When ordered RhSn0.25Ge0.75 (space group Pm) is calculated with DFT (r2SCAN), the absorption of a small sphere in water (400 to 700 nm) is 14 μm²/μm³ and the absorption of a small sphere in water (700 to 1350 nm) is 4.9 μm²/μm³.
We ran DFT (r2SCAN) on barium hexafluoropalladate (space group R-3m) and found that its distance to the next valence band is 0.05 eV.
When P2TeS6 (space group R3) is calculated with r2SCAN+rVV10 shifted to the HSE06 gap, the refractive index at long wavelengths is 3.00, the electronic permittivity is 9.01, the refractive index at 589 nm is 3.66, the birefringence at long wavelengths is 0.378, the birefringence at 589 nm is 0.728 and the onset of direct absorption at 1 per μm is 2.40 eV.
When MgVF6 (space group C2) is calculated with r2SCAN+U, the magnetisation is 0.13 T.